Calculated properties

Q: What does ωB97X-D3(BJ) give for the gas-phase adduct of RhF₆ with CH₃SH preceding protonolysis to Rh(CH₃S)F₅ and HF (2S + 1 = 4)?
A: The Rh–F distance (bond broken in the reaction) is 1.93 Å, the Rh–F Mayer BO (bond cleaved in the reaction) is 0.59, the H–S distance (bond broken in the reaction) is 1.39 Å, the H–S Mayer BO (bond cleaved in the reaction) is 0.83, the r_Rh–S (bond formed during the reaction) is 3.60 Å and the bond order (Mayer) of the Rh–S bond formed on going from reactants to products is 0.02.